HSE06@PBE gives a freestanding sheet of LiSbO2 in P4mm, #99 (layer count 2) (remark: doubtful) a conduction band minimum below the vacuum level of 2.89 eV.

LDA gives a zinc substitutional on tin in SnCu3 in P6_3/mmc, #194 (1 out of 6) a density of states within about 0.4 eV of the Fermi energy of 0.283 states/eV per atom.

PET-OMat-S (machine-learned potential) gives the (001) surface of Ag4WO4 in I4/mmm (7.3 Å film) a specific surface energy of 0.33 J m-2.

PBEsol gives red zinc diphosphide(001) surface (slab thickness = 13.8 Å) a conduction band minimum below the vacuum level of 3.61 eV.

rev-vdW-DF2 gives Hf2CSi(100) surface in Imm2, #44 (slab thickness = 9.3 Å) a work function of 4.10 eV.

r2SCAN predicts that L10 NiCo(110) surface (slab thickness = 6.9 Å) has a density of states within about 0.2 eV of the Fermi energy of 0.922 states/eV per atom, a spin polarization P close to the Fermi level of -72.39 % and a max. atomic spin moment ms of 2.075 μ_B.

PBEsol gives a substitutional indium impurity in hcp aluminium (1 out of 48) (remark: doubtful) a density of states within about 0.4 eV of the Fermi energy of 0.395 states/eV per atom.

PBE gives a calcium substitutional on sodium in elpasolite InNaCs2F6 (1 out of 4) (remark: doubtful) a total spin moment per cell of 0.380 μ_B and a max. atomic spin moment ms of 0.017 μ_B.

PBE gives FeCo(100) surface in C2/m, #12 (slab thickness = 12.7 Å) a density of states within about 0.2 eV of the Fermi energy of 0.935 states/eV per atom, a spin polarization P close to the Fermi level of -66.68 % and a max. atomic spin moment ms of 2.919 μ_B.

SevenNet-0 (machine-learned potential) gives ordered Hf0.25Zr0.25Ti0.5O2 in I-4, #82 a ΔEf of -3.27 eV/atom.

PBEsol predicts that Li substituting for Ag (site 2 of 3) in AuAg5 in P-3m1 (1 in 20) has a substitution energy E_sub of -0.53 eV.

HSE06@PBE gives a freestanding sheet of SiH in P-3m1, #164 (1-layer) a conduction band minimum below the vacuum level of 2.59 eV.

PBE gives the (100) surface of Ag2ZnSiSe4 in I-4 (12.0 Å film) a conduction band minimum below the vacuum level of 4.54 eV.

PBE gives neutral antisite mercury on the selenium sublattice in HgCd2SeTe2 in P3m1, #156 (24-site supercell) a theoretical max. energy gap near EF of 0.219 eV and a theoretical energy gap between occupied and unoccupied states of 0.081 eV.

rSCAN predicts that a neutral Cr-on-Zr antisite in HfZrCrN3 in P3m1 (24-atom cell) has a density of states within about 0.4 eV of the Fermi energy of 0.335 states/eV per atom, a spin polarization P close to the Fermi level of 13.36 %, a total spin moment per cell of 13.09 μ_B and a max. atomic spin moment ms of 3.112 μ_B.

PBEsol gives barium carbonate(100) surface in C2/m, #12 (slab thickness = 10.1 Å) a specific surface energy of 0.36 J m-2.

PBE gives GaCuSSe in P3m1, #156 a density of states within about 0.2 eV of the Fermi energy of 0.260 states/eV per atom and a ⟨vF⟩ of 2.391 10⁵ m/s.

PET-MAD-S 1.6 (machine-learned potential) predicts that Pb3GeTeSe3 in Cm, #8 has a volume of 30.7 Å³ per atom.

PBEsol predicts that the (001) surface of ZrGeO4 in I41/a (7.9 Å film) has an E_vac − E_VBM of 7.56 eV.

PBEsol gives a freestanding sheet of tungsten(IV) sulfide a conduction band minimum below the vacuum level of 3.80 eV.

optB88-vdW predicts that Al3Ga2InP6 in Cm, #8 (remark: doubtful: it includes the strain energy of another functional's geometry) has a ΔEf of -0.53 eV/atom.

HSE06 gives a freestanding sheet of Bi2MnTe4 in R-3m, #166 (layer count 2) an E_vac − E_VBM of 5.10 eV.

MACE-MPA-0 (machine-learned potential) gives Cd4YSbS4 in P4/mmm, #123 a ΔEf of -0.63 eV/atom.

PBEsol gives B20 cobalt monosilicide(001) surface in P2_13, #198 (slab thickness = 11.0 Å) a work function of 4.61 eV. As measured, CoSi (P213) has a work function of 4.87 eV (polycrystal).

WC predicts that the (001) surface of scheelite SrWO4 in I41/a (8.9 Å film) has a theoretical smallest direct gap of 4.370 eV.

r2SCAN gives ordered Si0.5Sn0.5(11-20) surface in P6_3mc, #186 (4.2 Å thick hydrogen-passivated film) an E_vac − E_VBM of 5.59 eV.

LDA gives WGeSi(001) surface in Cmcm, #63 (slab thickness = 11.5 Å) a density of states within about 0.2 eV of the Fermi energy of 0.609 states/eV per atom.

PBEsol predicts that HfTiO4 in Pmn21 has a unit-cell edge length a of 3.900 angstrom, a length of lattice vector b of 6.235 angstrom, a c-axis lattice parameter of 9.244 angstrom, a D_calc of 4.290 g/cm^3, an average nearest-neighbor distance ⟨dNN⟩ of 1.887 angstrom and a minimum atomic pair distance r_min of 1.791 angstrom. In experiments on HfTiO4 (Pbcn), the density is 7.21 g/cm³.

PBE predicts that a hafnium substitutional on niobium in NbTaC in P3m1, #156 (doped with 11.1% hafnium) has a density of states within about 0.4 eV of the Fermi energy of 0.391 states/eV per atom.

PBE gives wurtzite zinc monoselenide(10-10) surface in P6_3mc, #186 (slab thickness = 10.5 Å) a theoretical energy gap of 1.65 eV. In experiments on bulk ZnSe (wurtzite, P63mc), the band gap is 2.8 eV (0 K, direct).

PBE predicts that ordered CuIn0.5Al0.5O2(10-10) surface in P-3m1, #164 (slab thickness = 10.8 Å) has a theoretical smallest direct gap of 0.793 eV.

PBEsol gives a freestanding sheet of ordered GaTe0.75Se0.25 (remark: doubtful) an E_vac − E_VBM of 5.44 eV.